When TiWS3Se in P3m1 is calculated with PBE+D3(BJ), the volume is 18.4 Å³ per atom. We ran HSE06+D3(BJ) on BeHfSi in No. 194 and found that its theoretical band gap is 0.00 eV. When rhombohedral BiFeO3 in No. 161 is calculated with mBJ, the theoretical band gap is 2.35 eV. When InGa2As2Sb in No. 156 ((0001) in-plane biaxial strain of +1.5%) is calculated with DFT (PBEsol), the energy relative to the unstrained cell is 4.115 meV/atom and the mean in-plane stress, positive in tension is 1.739 GPa. We ran DFT-LDA on Ga3AlN4 in No. 8 ((100) in-plane biaxial strain of +2%) and found that its hole mass (harmonic mean over directions) is 0.479 m_e, its energy relative to the unstrained cell is 11.88 meV/atom and its mean in-plane stress, positive in tension is 8.393 GPa. We ran GLLB-SC on PbCdF4 in No. 123 (+3% [110] uniaxial strain, lateral dimensions fixed) (remark: doubtful) and found that its hole mass (harmonic mean over directions) is 2.957 m_e. We ran DFT (PBE) on RuPd in No. 123 and found that its formation energy is 0.27 eV per atom. We ran DFT (PBE) on In2PAs in No. 160 and found that its bulk modulus is 53 GPa. We ran r2SCAN meta-GGA on zinc-blende SiGe and found that its bulk modulus is 85 GPa. When KPdS6I in No. 149 is calculated with MACE-MPA-0 (machine-learned potential), the lowest optical phonon at the zone centre (negative if imaginary) is 27.20 cm⁻¹. We ran DFT (PBEsol) on Zr2TaCo2Si3 in No. 36 and found that its formation energy is -0.87 eV per atom. We ran r2SCAN meta-GGA on ScCu3Se3 in No. 148 ((0001) in-plane biaxial strain of -1.5%) (remark: doubtful) and found that its mean electron effective mass is 0.34 electron masses.